Simulation summary

Q: What does GGA-PBEsol give for Ti10Ge5Si in Amm2, orthorhombic ((100) plane strained biaxially by +1%)?
A: The average DOS within approximately ±0.4 eV of the Fermi level is 0.723 states/eV per atom, the ΔE vs. the undeformed cell is 3.370 meV/atom and the mean in-plane stress (negative in compression) is 3.601 GPa.

Task: estimate the WC result for HfTi5C3N3 in Pm, monoclinic.
Answer: average DOS within approximately ±0.4 eV of the Fermi level 0.310 states/eV per atom

Task: estimate the GGA-PBEsol result for PbSi5Ge4C2 in Cm (+0.5% biaxial strain in the (001) plane).
Answer: average DOS within approximately ±0.4 eV of the Fermi level 0.131 states/eV per atom, ΔE vs. the undeformed cell 0.526 meV/atom and mean in-plane stress (negative in compression) 0.954 GPa

Q: What does DFT-LDA give for ZrCo6Ge6 in P6/mmm (-1.6% biaxial strain in the (11-20) plane)?
A: The average DOS within approximately ±0.4 eV of the Fermi level is 0.691 states/eV per atom, the ΔE vs. the undeformed cell is 9.299 meV/atom and the mean in-plane stress (negative in compression) is -7.724 GPa.

Task: estimate the GGA-PBEsol result for MoFeP in Pnma.
Answer: average DOS within approximately ±0.4 eV of the Fermi level 0.806 states/eV per atom

Task: estimate the BLYP result for orthorhombic TiNiSi in Pnma (-1.5% uniaxial strain along [010]).
Answer: average DOS within approximately ±0.4 eV of the Fermi level 0.544 states/eV per atom

Q: What does AM05 give for Zr4V4W3Re in C2/m (-2% uniaxial strain along [100])?
A: The average DOS within approximately ±0.4 eV of the Fermi level is 0.916 states/eV per atom, the ΔE vs. the undeformed cell is 3.386 meV/atom and the σ (uniaxial, tension positive) is -3.275 GPa.

Task: estimate the GGA-PBEsol result for TaNb3O8 in C2/m, monoclinic.
Answer: average DOS within approximately ±0.4 eV of the Fermi level 0.451 states/eV per atom

Q: What does optB86b-vdW give for CdMnPI in Cm, monoclinic?
A: The average DOS within approximately ±0.4 eV of the Fermi level is 0.417 states/eV per atom and the largest local spin magnetic moment μ_spin is 3.217 μ_B.

Q: What does r²SCAN give for TaNb5Mo6Al4 in C2, monoclinic (remark: doubtful)?
A: The average DOS within approximately ±0.4 eV of the Fermi level is 0.797 states/eV per atom.

Q: What does GGA-PBEsol give for Au4In5Ga3 in P-43m, cubic?
A: The average DOS within approximately ±0.4 eV of the Fermi level is 0.326 states/eV per atom.

Task: estimate the r²SCAN result for Ta5O12 in C2, monoclinic.
Answer: average DOS within approximately ±0.4 eV of the Fermi level 0.259 states/eV per atom

Task: estimate the WC result for Hf3Nb5N8 in Fmm2 (+3% biaxial strain in the (001) plane) (remark: doubtful: the average over energy may be far from the value at the Fermi level itself, and can even change the other way).
Answer: average DOS within approximately ±0.4 eV of the Fermi level 0.337 states/eV per atom

Task: estimate the GGA-PBE result for Mn7FeNi8 in Fmmm, orthorhombic (-1% [100] uniaxial strain).
Answer: average DOS within approximately ±0.4 eV of the Fermi level 0.805 states/eV per atom, spin polarization P close to the Fermi level -47.64 %, largest local spin magnetic moment μ_spin 3.456 μ_B, ΔE vs. the undeformed cell 0.184 meV/atom and σ (uniaxial, tension positive) -0.666 GPa

Q: What does optB88-vdW give for Au3Ag4In5 in Cm, monoclinic ((010) plane strained biaxially by -0.75%)?
A: The average DOS within approximately ±0.4 eV of the Fermi level is 0.310 states/eV per atom and the mean in-plane stress (negative in compression) is -0.839 GPa.

Q: What does GGA-PBE give for Mg7MnAs4 in P-42m, tetragonal?
A: The average DOS within approximately ±0.4 eV of the Fermi level is 0.500 states/eV per atom, the spin polarization P close to the Fermi level is -27.91 % and the largest local spin magnetic moment μ_spin is 3.337 μ_B.